Computed values

compound; symmetry; functional; formation energy [eV per atom]
RbCrTe2; P-3m1; r2SCAN+rVV10; -0.79
Ho2Pd2In; P4/mbm; r2SCAN; -0.96